DFT results

According to PBE, the 2H-CuScO₂(112̄0) surface in P6₃/mmc (6.5 Å slab) has a mean nearest-neighbor separation of 1.882 angstrom, a distance between the top and bottom atomic planes of the slab of 4.831 angstrom and a minimum atomic pair distance r_min of 1.835 angstrom.

According to PBE+D3(BJ), a sheet of rhombohedral GaTe in R3m (2 layers thick) has a mean nearest-neighbor separation of 2.562 angstrom, a thickness excluding van der Waals radii of 13.33 angstrom and an avg. interlayer spacing of 8.322 angstrom.